Y3NbRu4 (P4/mmm) by HSE06 hybrid DFT → lowest optical-branch frequency at the BZ center (negative for an imaginary mode) 60.40 cm^-1
La3Zn2Ga (P4/mmm), -1.5% equibiaxial strain in (100) by HSE06 hybrid DFT (remark: without LO-TO splitting) → highest-frequency Γ mode without LO–TO splitting 121 cm^-1
TiAuNiAl (F-43m) by DFT (PBEsol) → lowest optical-branch frequency at the BZ center (negative for an imaginary mode) 57.85 cm^-1
LaPbSOCl (Pm) by r2SCAN meta-GGA → heat of formation -2.15 eV/atom